Calculated properties

Compound & Case & Method & Remark & Result \\
\hline
otherwise hydrogen-covered silicon (110) face & band of the Si-H stretch of SiH bonded to Ge and two Si (one mode per cell) at the reacting site before the step SiH2Cl2(g) → SiH2Cl* + Cl* (at two bonded surface atoms (bare Ge and bare Ge)), A$_{cell}$ = 1.3 nm² & r²SCAN+rVV10 & - & harmonic frequency ω 2129 cm^-1; 0→1 transition wavenumber (Morse oscillator estimate) 2048 cm^-1; harmonic wavenumber ν̃ of the deuterated analogue (D instead of H) 1531 cm^-1 \\
(101) surface of α-cristobalite SiO$_{2}$ with 4.9 Q³ silanols/nm² & gain peak (mostly the O-H stretch of weakly hydrogen-bonded OH bonded to Si; the lower in wavenumber of 2 such) in the infrared difference spectrum (after less before, reacting groups only, field normal to the surface, 20 cm-1 line width) of the step O-H* + SiMe3Cl → O-SiMe2Cl* + CH4, A$_{cell}$ = 1.6 nm² & r²SCAN+rVV10 & such values missed their lab check in r2SCAN+rVV10; the product may have lower forms & harmonic frequency ω 3711 cm^-1 \\